At the LDA level, a tetragonal intermetallic ScZn₂Ga₂(100) slab [I4/mmm, tetragonal] (film thickness 3.9 Å) shows a work function of 4.22 eV.
According to r2SCAN, a tetragonal LaMn₂GeSi(100) slab [I4mm, tetragonal] (film thickness 6.0 Å) (remark: doubtful) has a work function of 3.86 eV.
According to r²SCAN+SOC, an orthorhombic intermetallic Y₆PdCu₅(010) slab [Cmmm, orthorhombic] (film thickness 7.3 Å) has a work function of 3.22 eV.
According to r2SCAN, a cubic intermetallic ScCoPdAl(110) slab [F4̄3m, cubic] (film thickness 8.7 Å) (remark: doubtful) has a work function of 3.90 eV.